First-principles data

r²SCAN + T-matrix and Boltzmann transport predicts that interstitial Zn in zinc-blende GaAs (space group F-43m) (charge +2, no free-carrier scattering, 1e20 defects/cm³) (remark: this method missed its lab check on dopants that give free carriers; the defect's scattering is probably a little low) has a κ_L reduction at 300 K of 43 % and an excess thermal resistivity at 300 K of 18 m K/kW.
r²SCAN + T-matrix and Boltzmann transport predicts that Sc at the Si position in β-N4Si3 (space group P63/m, hexagonal) (charge state -1, free-carrier scattering neglected, defect concentration 1 × 10²⁰ cm⁻³, directionally averaged) (remark: this method missed its lab check on dopants that give free carriers; the defect's scattering is probably a little low; this method makes the pure crystal's conductivity far too high; a defect's relative effect may be much too large) has a κ_L reduction at 300 K of 61 %.
PBEsol (partly with r²SCAN force constants) + T-matrix and Boltzmann transport predicts that Zn at the C position in 4H-CSi (hexagonal C position in the 4H lattice, charge q = +1, 3 unpaired e⁻, free-carrier scattering omitted, defects at 1E20/cm3, directional avg.) (remark: the same calculation in r2SCAN missed its lab check on dopants that give free carriers; the defect's scattering is probably a little low; leaves out scattering by the defect's spin or reorientation; from a small supercell, whose images affect the defect strongly) has a κ_L reduction at 300 K of 63 % and an excess thermal resistivity at 300 K of 4.0 m K/kW.
HSE06 (partly with r²SCAN force constants) + T-matrix and Boltzmann transport predicts that Sn at the Al position in wurtzite AlN (space group P63mc, hexagonal) (charge state +1, free-carrier scattering neglected, defect concentration 1 × 10²⁰ cm⁻³, directionally averaged) (remark: the same calculation in r2SCAN missed its lab check on dopants that give free carriers; the defect's scattering is probably a little low) has a κ_L reduction at 300 K of 60 % and an excess thermal resistivity at 300 K of 4.4 m K/kW.
HSE06 (partly with r²SCAN force constants) + T-matrix and Boltzmann transport gives aluminum vacancies in corundum (Al2O3) (charge state -3, free-carrier scattering neglected, defect concentration 1 × 10²⁰ cm⁻³, directionally averaged) (remark: the same calculation in r2SCAN missed its lab check on dopants that give free carriers; the defect's scattering is probably a little low; the change in the bonds probably reaches beyond the atoms calculated; a lower structure may have been missed; this charge state may not be the stable one) a κ_L reduction at 300 K of 24 % and an excess thermal resistivity at 300 K of 8.6 m K/kW.
PBEsol (partly with r²SCAN force constants) + T-matrix and Boltzmann transport gives interstitial Zn in C (space group Fd-3m, cubic) (N_defect = 1e20 cm^-3, charge state +2, free-carrier scattering omitted) (remark: the same calculation in r2SCAN missed its lab check on dopants that give free carriers; may not be converged in the phonon mesh; from a small supercell, whose images affect the defect strongly) a κ_L reduction at 300 K of 87 % and an excess thermal resistivity at 300 K of 2.9 m K/kW.
HSE06 (partly with r²SCAN force constants) + T-matrix and Boltzmann transport gives Ti at the Mg position in rock-salt MgO (N_defect = 1e20 cm^-3, charge state +2, free-carrier scattering omitted) (remark: the same calculation in r2SCAN missed its lab check on dopants that give free carriers; the defect's scattering is probably a little low) a κ_L reduction at 300 K of 19 % and an excess thermal resistivity at 300 K of 4.1 m K/kW.
PBEsol (partly with r²SCAN force constants) + T-matrix and Boltzmann transport gives interstitial Zn in Si-I (defect charge +1, spin moment 1 μ_B, 1×10²⁰ defects per cm³, phonon-electron scattering not included) (remark: the same calculation in r2SCAN missed its lab check on dopants that give free carriers; leaves out scattering by the defect's spin or reorientation) a κ_L reduction at 300 K of 50 % and an excess thermal resistivity at 300 K of 7.7 m K/kW.
r²SCAN + T-matrix and Boltzmann transport gives Ta on Zn's site in ZnInGaO4 (space group R3m) (ordered model, charge +3, no free-carrier scattering, 1e20 defects/cm³, averaged over directions) (remark: this method missed its lab check on dopants that give free carriers; the defect's scattering is probably a little low; the real, disordered material conducts heat much less well; probably a little high, from the phonon mesh) a κ_L reduction at 300 K of 33 % and an excess thermal resistivity at 300 K of 20 m K/kW.
r²SCAN + T-matrix and Boltzmann transport gives Cu at the B position in c-BN (N_defect = 1e20 cm^-3, charge state -2, free-carrier scattering omitted) (remark: this method missed its lab check on dopants that give free carriers; the defect's scattering is probably a little low) a κ_L reduction at 300 K of 59 % and an excess thermal resistivity at 300 K of 1.8 m K/kW.
PBEsol (partly with r²SCAN force constants) + T-matrix and Boltzmann transport gives Ga at the Zn position in wurtzite OZn (charge state +1, free-carrier scattering neglected, defect concentration 1 × 10²⁰ cm⁻³, directionally averaged) (remark: the same calculation in r2SCAN missed its lab check on dopants that give free carriers; the defect's scattering is probably a little low) a κ_L reduction at 300 K of 8.0 % and an excess thermal resistivity at 300 K of 1.9 m K/kW.
PBEsol (partly with r²SCAN force constants) + T-matrix and Boltzmann transport predicts that Fe on Ga's site in β-Ga2O3 (space group C2/m) (octahedral Ga site, charge +2, 3 unpaired electrons, no free-carrier scattering, 1e20 defects/cm³, averaged over directions) (remark: the same calculation in r2SCAN missed its lab check on dopants that give free carriers; the defect's scattering is probably a little low; leaves out scattering by the defect's spin or reorientation; the change in the bonds probably reaches beyond the atoms calculated; probably a little high, from the phonon mesh; sensitive to a small gap between the defect's levels) has a κ_L reduction at 300 K of 13 % and an excess thermal resistivity at 300 K of 8.6 m K/kW.
HSE06 (partly with r²SCAN force constants) + T-matrix and Boltzmann transport gives Ge at the P position in zinc-blende GaP (space group F-43m, cubic) (N_defect = 1e20 cm^-3, charge state -1, free-carrier scattering omitted) (remark: the same calculation in r2SCAN missed its lab check on dopants that give free carriers; the defect's scattering is probably a little low) a κ_L reduction at 300 K of 44 % and an excess thermal resistivity at 300 K of 6.8 m K/kW.
PBEsol (partly with r²SCAN force constants) + T-matrix and Boltzmann transport gives Cl at the As position in cubic AsB (space group F-43m, cubic) (neutral charge state, spin moment 2 μ_B, defect density 1×10²⁰ cm⁻³) (remark: the same calculation in r2SCAN missed its lab check; leaves out scattering by the defect's spin or reorientation; from a small supercell, whose images affect the defect strongly) a κ_L reduction at 300 K of 90 % and an excess thermal resistivity at 300 K of 6.8 m K/kW.
r²SCAN + T-matrix and Boltzmann transport gives C on B's site in zinc-blende BP (space group F-43m) (charge +1, no free-carrier scattering, 1e20 defects/cm³) (remark: this method missed its lab check on dopants that give free carriers) a κ_L reduction at 300 K of 5.2 % and an excess thermal resistivity at 300 K of 0.12 m K/kW.
r²SCAN + T-matrix and Boltzmann transport predicts that Rh on Ge's site in diamond-cubic Ge (space group Fd-3m) (charge -1, no free-carrier scattering, 1e20 defects/cm³) (remark: this method missed its lab check on dopants that give free carriers; rough, as its electronic state depends on the k-points) has a κ_L reduction at 300 K of 62 % and an excess thermal resistivity at 300 K of 27 m K/kW.
r²SCAN + T-matrix and Boltzmann transport predicts that Ni at the Sn position in tetragonal rutile O2Sn (defect charge q = 0, n_def = 1 × 10^20 cm^-3, orientation-averaged) (remark: this method missed its lab check) has a κ_L reduction at 300 K of 17 % and an excess thermal resistivity at 300 K of 4.5 m K/kW.
HSE06 (partly with r²SCAN force constants) + T-matrix and Boltzmann transport predicts that H at the As position in zinc-blende AlAs (q = 0, H displaced into an interstitial–vacancy-like geometry, n_def = 1 × 10²⁰ cm⁻³) (remark: the same calculation in r2SCAN missed its lab check) has a κ_L reduction at 300 K of 72 % and an excess thermal resistivity at 300 K of 26 m K/kW.
HSE06 (partly with r²SCAN force constants) + T-matrix and Boltzmann transport gives C at the As position in zinc-blende AsIn (space group F-43m, cubic) (N_defect = 1e20 cm^-3, charge state -1, free-carrier scattering omitted) (remark: the same calculation in r2SCAN missed its lab check on dopants that give free carriers; the defect's scattering is probably a little low) a κ_L reduction at 300 K of 25 % and an excess thermal resistivity at 300 K of 12 m K/kW.
HSE06 (partly with r²SCAN force constants) + T-matrix and Boltzmann transport gives Mo at the In position in cubic InP (space group F-43m, cubic) (charge state +1, 2 unpaired electrons, free-carrier scattering neglected, defect concentration 1 × 10²⁰ cm⁻³) (remark: the same calculation in r2SCAN missed its lab check on dopants that give free carriers; the defect's scattering is probably a little low; leaves out scattering by the defect's spin or reorientation) a κ_L reduction at 300 K of 44 % and an excess thermal resistivity at 300 K of 11 m K/kW.
PBEsol (partly with r²SCAN force constants) + T-matrix and Boltzmann transport gives Sb at the Zr position in monoclinic O2Zr (space group P21/c, monoclinic) (charge state +1, free-carrier scattering neglected, defect concentration 1 × 10²⁰ cm⁻³, directionally averaged) (remark: the same calculation in r2SCAN missed its lab check on dopants that give free carriers; the defect's scattering is probably a little low; the host's anharmonic force constants fit less well than usual) a κ_L reduction at 300 K of 16 % and an excess thermal resistivity at 300 K of 18 m K/kW.
PBEsol (partly with r²SCAN force constants) + T-matrix and Boltzmann transport predicts that interstitial H in zinc-blende Ge0.5Si0.5 (ordered approximant, net defect charge +1 e, 1×10²⁶ defects/m³, e-ph scattering omitted) (remark: the same calculation in r2SCAN missed its lab check on dopants that give free carriers; the real, disordered material conducts heat much less well; rough, as an atom is too loosely held to be harmonic) has a κ_L reduction at 300 K of 39 % and an excess thermal resistivity at 300 K of 5.8 m K/kW.